Computed values

(10$\bar{1}$0) Hg$_{3}$Yb surface (space group P6$_{3}$/mmc), 11.2 Å film by MACE-MPA-0 (machine-learned potential) => surface energy per unit area 0.5 J/m^2
cubic SnRb$_{2}$Br$_{6}$ by MACE-MPA-0+D3(BJ) (machine-learned potential) => volume per atom 34 Å³/atom
PbSi3C2Ge2 (space group Fmm2) by r2SCAN => density of states within about 0.4 eV of the Fermi energy 0.265 states/eV per atom
Pt3PdS8 (space group R-3m) by rev-vdW-DF2 (remark: doubtful) => hole eff. mass (directional harmonic avg.) 1.849 mₑ
Ru$_{2}$YbP$_{2}$ (space group I4/mmm), neutral P vacancy, 25-atom cell by HSE06 => density of states within about 0.4 eV of the Fermi energy 0.405 states/eV per atom
In$_{8}$Au$_{3}$Ag (space group P422) by LDA => theoretical E$_{gap}$ 0.0 eV
Sr8Sb5Te (space group I-4), neutral Sr vacancy (site 1 of 2), 28-atom cell by r2SCAN => average outward breathing displacement of the defect's nearest neighbours -0.030 angstrom, maximum change in position of a host atom 0.538 angstrom
In2Ga3P5 (space group I-4m2), (100) surface, 4.0 Å film by vdW-DF3-opt2 => ionization energy 5.4 eV